A substitutional iridium impurity at the silicon site in 3C-carborundum (1E20 defects/cc, defect charge +1, free-carrier scattering off) was studied in r²SCAN + T-matrix and Boltzmann transport (remark: this method missed its lab check on dopants that give free carriers), where its mean phonon-defect scattering rate from the mass change alone (2 THz) equals 3.7 ns⁻¹, its mean phonon-defect scattering rate from the mass change alone (3 THz) equals 48 ns⁻¹, its mean phonon-defect scattering rate from the mass change alone (4 THz) equals 740 ns⁻¹, its mean phonon-defect scattering rate from the mass change alone (6 THz) equals 130 ns⁻¹, its mean phonon-defect scattering rate from the mass change alone (8 THz) equals 65 ns⁻¹ and its mean phonon-defect scattering rate from the mass change alone (12 THz) equals 63 ns⁻¹.
Within HSE06+D3(BJ), an O dangling bond on an O with a single Al neighbor near the interface of amorphous Al2O3 on single-layer WSe2 (z = 1.0 Å into amorphous Al2O3, with z = 0 at interface 2) (remark: one site in one model; the defect moves or rebonds away from this site) is found to have a net spin moment (charge state -1) of 0.00 μB, a length of the O atom's shortest bond, to Al (charge state -1) of 1.738 Å and an intrinsic atomic orbital (IAO) charge of the O atom (charge state -1) of -0.99 e.
Within r²SCAN+rVV10, benzotriazole adsorbed on bare α-Al2O3(0001) (adsorbed without dissociation, 0.73/nm²) is found to have an adsorption energy (negative if bound) of -2.06 eV.
Within HSE06, interstitial O in monoclinic HfO2 (space group P21/c) (charge -1, spin 1/2, about C1 symmetry, nucleus: Hf with 8 O at 2.05 to 2.37 Å, 2.35 Å from the atom with the most spin) (remark: this charge is never the stable one; the isotropic part lacks core polarization) is found to have an isotropic ¹⁷⁷Hf hyperfine coupling a of -8.28 MHz and an axial ¹⁷⁷Hf hyperfine coupling b (A∥ = a + 2b) of 0.23 MHz.
The reaction SiH2Cl* → SiHCl* + H* (decomposition of an adsorbed fragment; the group's H moves to a surface Si atom that is three or more bonds from its site, and its Si atom bonds to a surface Si atom that is two bonds from its site) at the two atoms of one dimer (Si-SiH2Cl and Si-Cl) on otherwise clean Si(001)-2×1 (2.36 nm² cell) was studied in RPBE//r²SCAN+rVV10 (remark: not checked against measurements; a bare dimer is flat rather than buckled in some state), where its reaction energy equals -0.22 eV and its reaction energy (to the product, at the best site found) equals -0.65 eV.
Within RPBE//rev-vdW-DF2, Ru(cyclo[CCHCHCHCH])Cp adsorbed on Ru/Si-terminated CsCl-type RuSi(110) (remark: the same calculation in rev-vdW-DF2 missed its lab check) is found to have a formation energy (against Ru(s), CH4(g) and H2(g)) of 13.56 eV.
aqueous Si-C bond breaking by two HF etchant molecules in the SiF3-CH3 cluster model of low-k carbon-doped oxide (1 M pre-complexed etchant, +3 explicit H2O, associative route) was studied in LC-ωPBE-D3(BJ)/SMD//B3LYP-D4 (remark: this method missed its lab check), where its Gibbs energy barrier at 25 °C (largest rise from the reactants or any minimum reached first) equals 143.7 kJ/mol and its log10 of the Eyring rate per bond in s⁻¹ (25 °C, 1 mol/L of preassociated etchant) equals -12.4.
a free-standing (001) film of 12 cation layers cut from polar orthorhombic (Pca21) Hf0.5Zr0.5O2 (polar axis c, Hf and Zr in alternate planes, bare, faces named by its polarization as cut) was studied in r²SCAN+rVV10 (remark: this method missed its lab check; the film left that phase as it relaxed, and what it became depends on the search), where its change from the bulk in the spacing between cation layers 1 and 2 (counted from the polarization's positive face) equals 8.0 %, its change from the bulk in the spacing between cation layers 2 and 3 (counted from the polarization's positive face) equals 4.6 %, its change from the bulk in the spacing between cation layers 3 and 4 (counted from the polarization's positive face) equals 4.4 %, its change from the bulk in the spacing between cation layers 4 and 5 (counted from the polarization's positive face) equals 4.8 %, its change from the bulk in the spacing between cation layers 5 and 6 (counted from the polarization's positive face) equals 4.0 % and its change from the bulk in the spacing between cation layers 6 and 7 (counted from the polarization's positive face) equals 2.7 %.
the nonpolar orthorhombic Pbcn polymorph of Hf0.5Zr0.5O2 at cation fractions of 12.5% Sc and 12.5% Ta (zero stress, one Hf12Zr12Sc4Ta4O64 special quasirandom structure (SQS)) was studied in LDA (remark: not checked against measurements), where its energy relative to the polar Pca21 phase equals 111.8 meV per formula unit.
Within r²SCAN, a substitutional selenium impurity at the silicon site in zinc-blende Si0.5Ge0.5 (chemically ordered alloy, total spin moment of 0 μ_B in the +2 charge state and 1 μ_B in the +1 charge state) (remark: this method missed its lab check) is found to have a transition level above valence band (+2/+1) of 0.15 eV and a transition level below conduction band (+2/+1) of 0.63 eV.
The reaction [C4H10O3Si]H* + MoO2Cl2 → [C4H10O3Si]MoO2Cl* + HCl at a full inhibitor layer of butyltrihydroxysilane (bound by Si(nBu)(OH)3 + NH2* → SiC4H11O3* + NH3; 3.4 per nm²) on amorphous Si3N4 with 4.3 NH2 and 4.3 NH per nm² (1.16 nm² cell, gas at 10 Pa) was studied in transition-state theory on r²SCAN+rVV10 (remark: not checked against measurements; an unconfirmed saddle; its edge-sharing tetrahedra may be unusually reactive; one patch of a glass that a learned potential made; the slab has a lower form; with estimated vibrations), where its Arrhenius activation energy of the reaction from the adsorbed state (400 °C) equals 0.65 eV, its log10 of the prefactor of the reaction from the adsorbed state in s⁻¹ (400 °C) equals 13.2, its log10 of the rate constant of the reaction from the adsorbed state in s⁻¹ (400 °C) equals 8.4 and its log10 of the reaction probability per collision (400 °C) equals -5.2.
Within HSE06 + Boltzmann transport with a constant mean free path, NbCuTe2 (space group P2_1/m) (r2SCAN-optimized geometry with lattice parameters b < a < c) (remark: not checked against measurements) is found to have a transverse orbital magnetoresistance Δρ/ρ (averaged over three axes, with field times mean free path at 100 T nm) of 2.0 %, a transverse orbital magnetoresistance Δρ/ρ (averaged over three axes, with field times mean free path at 1000 T nm) of 58 %, a longitudinal orbital magnetoresistance Δρ/ρ (averaged over three axes, with field times mean free path at 100 T nm) of 1.1 % and a longitudinal orbital magnetoresistance Δρ/ρ (averaged over three axes, with field times mean free path at 1000 T nm) of 25 %.
Within HSE06, a Si atom (bonded to 4 O at 1.59 to 1.63 Å; 4.9 Å into the amorphous SiO2 from the interface) in a stack of SiO2-on-Si3N4 structure (remark: one small model of the interface) is found to have an intrinsic-atomic-orbital (IAO) charge of Si (ground state) of 1.85 e.
Within harmonic transition-state theory on RPBE//rev-vdW-DF2, the reaction CHNH2* → CNH2* + H* on Sc/Si-terminated ScSi(010) (axes c < a < b) (remark: the program warned about an electronic state) is found to have a log10 of the forward rate constant in s⁻¹ (200 °C) of 3.4, a log10 of the forward rate constant in s⁻¹ (300 °C) of 5.1, a log10 of the forward rate constant in s⁻¹ (400 °C) of 6.3 and a log10 of the backward rate constant in s⁻¹ (300 °C, per site at unit coverages) of 4.8.
Within HSE06, a gallium monovacancy in indium gallium zinc oxide (InGaZnO4) (space group P2/m) (cation-ordered structure, total magnetic moment 1 μB for q = 0 and 0 μB for q = -1) (remark: one charge is never the lowest (negative U); the same atoms are lower as another defect) is found to have a mass-weighted displacement ΔQ between the charge states (0/-1) of 4.27 amu^½ Å and a largest displacement of an atom between the charge states (0/-1) of 0.34 Å.
Within scalar-relativistic r²SCAN, the calcium–barium neutral-atom pair in isolation (spin treatment: unrestricted, state: lowest found) is found to have a net number of unpaired spins (1.1 Å apart) of 4, a net number of unpaired spins (1.2 Å apart) of 4, a net number of unpaired spins (1.3 Å apart) of 4, a net number of unpaired spins (1.4 Å apart) of 4, a net number of unpaired spins (1.6 Å apart) of 2 and a net number of unpaired spins (1.8 Å apart) of 2.
Within RPBE + Boltzmann transport, AlZrNi2 (space group Fm-3m) (remark: the same calculation in r2SCAN missed its lab check; the lattice has imaginary phonons at 295 K in one or more functionals; the mean free path is too short for Boltzmann transport to be reliable) is found to have an electron mean free path at 295 K, as ρλ over the phonon-limited resistivity of 1.64 nm and a current-weighted electron mean free path at 295 K of 2.01 nm.
MoCl5 adsorbed on a full inhibitor layer of diethyl disulfide (bound by Et2S2 → 2 C2H5S*; 2.6 per nm²), less one molecule per cell, on bare Mo(110) (1.54 nm² cell) was studied in transition-state theory on optB88-vdW//r²SCAN+rVV10 (remark: not checked against measurements; the inhibitors move aside, over an unknown barrier; with estimated vibrations), where its Arrhenius activation energy of molecular desorption (400 °C) equals 5.97 eV, its log10 of the rate constant of molecular desorption in s⁻¹ (250 °C) equals -39.5, its log10 of the rate constant of molecular desorption in s⁻¹ (400 °C) equals -26.7 and its log10 of the rate constant of molecular desorption in s⁻¹ (550 °C) equals -18.5.
A surface Ir atom (bonded to 9 Ir, and to F of the adsorbate; level with the adsorbate-free surface's top heavy atom; one of 2 alike) beside reacted XeF2 (split into Xe (on Ir) and 2 × F (on Ir)) on adsorbate-free Ir(111) (coverage 0.98 × 10¹⁴ cm⁻²) was studied in r²SCAN on r²SCAN+rVV10 geometries (remark: other products may be lower), where its Bader charge of Ir (ground state) equals 0.32 e and its Bader charge of Ir (with the core hole, counting its charge) equals 0.13 e.
Within scalar-relativistic Hartree-Fock, the tellurium–hafnium neutral-atom pair in isolation (lowest-energy electronic solution found, head-on encounter, energy as ECM) (remark: not checked against measurements; lacks spin-orbit coupling, which matters here) is found to have a distance of closest approach (at 1 eV) of 2.105 Å, a distance of closest approach (at 3 eV) of 2.017 Å, a distance of closest approach (at 10 eV) of 1.833 Å, a distance of closest approach (at 30 eV) of 1.585 Å and a distance of closest approach (at 100 eV) of 1.268 Å.
an isolated pair of neutral Rb and Pt atoms (lowest electronic state found, head-on collision, by centre-of-mass energy) was studied in scalar-relativistic Hartree-Fock (remark: not checked against measurements), where its distance of closest approach (at 300 eV) equals 0.953 Å, its distance of closest approach (at 1000 eV) equals 0.708 Å and its distance of closest approach (at 3000 eV) equals 0.518 Å.
Within HSE06 (relaxed in HSE06), one added water molecule (whole or as two hydroxyls) in amorphous In-Zn oxide (In:Zn = 5:1) (Fermi level at the conduction band minimum, against water vapour) (remark: a learned potential made the glass; not checked against measurements, and a related check on crystals missed; without dispersion) is found to have a standard deviation over sites beside voids of the formation energy (charge 0, as two hydroxyls) of 0.28 eV and a standard deviation over sites beside voids of the formation energy (charge 0, as a whole molecule) of 0.43 eV.
the gas-phase reaction Ga(tfac)3 → Ga(tfac)2 + tfac (tfac: trifluoroacetylacetonato) was studied in PBE0-D3(BJ), where its shortest Ga-O distance to the leaving ligand in the reactant equals 1.959 Å, its longest Ga-O distance to the leaving ligand in the reactant equals 1.964 Å, its total Wiberg-Mayer bond order to the leaving ligand equals 0.87, its Bader charge on the leaving ligand in the reactant equals -0.70 e and its electronic dissociation energy to unrelaxed fragments equals 497 kJ/mol.
the reaction Ti(N(CH3)2)Cp(NH)* → TiCp(NH)* + N(CH3)2* on N/Ti-terminated TiN(100) was studied in rev-vdW-DF2, where its Ti-N distance in the transition state (breaking bond) equals 3.09 Å, its magnitude of the transition state's imaginary frequency (rigid slab) equals 139 cm-1, its net Bader charge on the adsorbate in the transition state equals -0.52 e and its zero-point correction to the forward barrier equals -0.06 eV.
Within HSE06 ΔSCF, a Ge atom (bonded to 1 H at 1.51 Å and 3 O at 1.74 to 1.76 Å; 5.1 Å into the amorphous GeO2 from the interface) in a stack of nitrided GeO2 film on the Ge(001) substrate (remark: atoms' shifts narrowly missed their lab check; one small model of the interface; includes this model's interface dipole) is found to have a core-level Ge 2p binding-energy shift (relative to the mean line inside the Ge) of 1.89 eV.
An added Ti atom (bonded to 5 O at 1.79 to 2.16 Å; 3.3 Å into the monoclinic HfO2(010) from the electrode's outer plane) at Ti on Hf's site (3.3 Å into the monoclinic HfO2(010) from the electrode's outer plane) in a stack of monoclinic HfO2(010) between TiN(001) electrodes was studied in LAK ΔSCF on r²SCAN geometries (remark: atoms' shifts narrowly missed their lab check; one small model of the interface; the stack has a lower, rebuilt form; includes a wider rearrangement of the stack; a final state screened by an electron from the metal, up to 1 eV under the poorly screened one), where its core-level Ti 2p3/2 binding energy (from the Fermi level, calibrated to one measured line) equals 456.35 eV and its core-level Ti 2p binding-energy shift (relative to the mean line inside the electrode without the defect) equals 1.39 eV.
electron-impact ion-pair formation from gas-phase PtOBr giving PtO⁺ and Br⁻ was studied in ωB97M-V//ωB97X-D3(BJ) (remark: not checked against measurements; a ground state's spin is unsure; spin-contaminated), where its thermochemical threshold energy at 0 K equals 9.15 eV.
An In atom (bonded to 6 O; 2.64 Å from the defect) at an O vacancy (charge 0; the missing O was bonded to 4 In; nearest metals In at 1.7 Å, In at 2.2 Å, In at 2.3 Å, In at 2.6 Å and Zn at 3.1 Å) in amorphous In-Zn oxide (In:Zn = 1:1) was studied in r²SCAN (remark: not checked against measurements; a learned potential made the glass; includes a lasting rearrangement of the glass; with the core hole its sign may differ), where its initial-state In 1s binding-energy shift (relative to its element's mean in the defect-free film) equals -0.08 eV and its initial-state In 1s binding-energy shift (relative to the same atom without the defect) equals -0.04 eV.
the dissociative (e,2e) reaction of gas-phase SbI leading to I⁺ and atomic Sb was studied in PBE0-D3(BJ)//ωB97X-D3(BJ) (remark: not checked against measurements), where its thermochemical threshold energy at 0 K equals 12.55 eV.
Within r²SCAN, O segregant at the Σ11 (113)[1-10] STGB in fcc Cu (one solute per 0.85 nm² of boundary area) (remark: not checked against measurements) is found to have a free-surface segregation energy from an interstitial site in bulk Cu (negative if bound) (solute at its most stable site on either fracture surface) of -1.95 eV.
Within scalar-relativistic r²SCAN, the argon–chromium neutral-atom pair in isolation (lowest-energy electronic solution found, head-on encounter, energy as ECM) (remark: not checked against measurements) is found to have a distance of closest approach (at 1000 eV) of 0.4779 Å and a distance of closest approach (at 3000 eV) of 0.3177 Å.
Within r²SCAN molecular dynamics, the recoil ejection of OH from the surface of amorphous SiO2 with 1.4 free OH per nm² (kick along the outward normal to the group OH as a whole, which has 1 O-Si bond to the surface and whose O lies 0.11 Å below the highest atom, 1.45 nm² cell at 0 K, one trajectory after a recoil of 8.042 eV) (remark: a learned potential made the glass) is found to have a gain in potential energy (at 5.78 fs) of 1.22 eV, a gain in potential energy (at 12.34 fs) of 2.95 eV, a gain in potential energy (at 20.22 fs) of 4.36 eV, a gain in potential energy (at 29.21 fs) of 5.26 eV, a gain in potential energy (at 44.21 fs) of 5.85 eV and a gain in potential energy (at 65.21 fs) of 6.55 eV.